{"formula": "NaCuBrI", "sg": "P3m1", "case": "(11-20) surface, 4.3 Å film", "xc": "HISS", "electron affinity [eV]": 2.12}
{"formula": "CdMgTe2 (110) surface", "sg": "Pmc2_1, #26", "case": "4.0 Å thin film", "xc": "r2SCAN+D4", "electron affinity [eV]": 3.02}
{"formula": "ZnTlLiSe2 (010) surface", "sg": "C2/m, #12", "case": "6.2 Å thin film", "xc": "DFT-HSE06", "electron affinity [eV]": 2.96}
{"formula": "ZnHg2Se3 (11-20) surface", "sg": "P3m1, #156", "case": "4.2 Å thin film", "xc": "DFT-PBEsol", "electron affinity [eV]": 4.05}